DFT results

* ordered In<sub>0.5</sub>Ga<sub>0.5</sub>N (P-4m2, No. 115): r²SCAN transverse speed of sound in a polycrystal 3.400 km/s, elastic Debye temperature 475.7 K